RPBE run on B at the coincidence interface of Ru(0001) with N-terminated wurtzite AlN(000-1), one solute atom per 0.76 nm², matched at 4:3 surface cells, rotated by 30°, AlN strained by 0.5% and 0.5% (remark: not checked against measurements; an idealized interface, with no sites tried inside the AlN) finished: segregation energy from an interstitial site in bulk Ru (negative if bound) (most stable site) = -0.68 eV